Simulation summary

[B2GP-PLYP-D3(BJ)//ωB97X-D3(BJ)] gaseous Ta(OH)⁺, quartet, cation of: hydroxotantalum (remark: the doublet is spin-contaminated, so the true gap may differ much; a ground state's spin is unsure): electronic energy of the doublet relative to the quartet = 0.23 eV
[PBE0-D3(BJ)//ωB97X-D3(BJ)] gaseous Rh(C5Me5)⁻, quartet, anion of: (pentamethylcyclopentadienyl)rhodium (remark: the doublet is spin-contaminated, so the true gap may differ much): electronic energy of the doublet relative to the quartet = 0.35 eV
[PBE0-D3(BJ)//ωB97X-D3(BJ)] gaseous MoCpF2, name: (cyclopentadienyl)difluoromolybdenum (remark: a ground state's spin is unsure): electronic energy of the doublet relative to the quartet = 0.13 eV
[ωB97M-V//ωB97X-D3(BJ)] gaseous MoOCl, name: chlorooxomolybdenum (remark: the doublet is spin-contaminated, so the true gap may differ much): electronic energy of the doublet relative to the quartet = 0.39 eV
[r2SCAN-D4//ωB97X-D3(BJ)] gaseous MoCl3(NEt2)⁻, quartet, anion of: trichloro(diethylamido)molybdenum: electronic energy of the doublet relative to the quartet = 0.61 eV
[ωB97M-V//ωB97X-D3(BJ)] gaseous FeF2(CO)2⁻, quartet, anion of: dicarbonyldifluoroiron (remark: a ground state's spin is unsure; spin-contaminated): electronic energy of the doublet relative to the quartet = 0.35 eV
[B2GP-PLYP-D3(BJ)//ωB97X-D3(BJ)] gaseous TiBr2⁻, quartet, anion of: titanium dibromide (remark: a ground state's spin is unsure): electronic energy of the doublet relative to the quartet = 0.15 eV
[r2SCAN-D4//ωB97X-D3(BJ)] gaseous WHCl2, name: dichlorohydridotungsten (remark: the doublet is spin-contaminated, so the true gap may differ much): electronic energy of the doublet relative to the quartet = 0.41 eV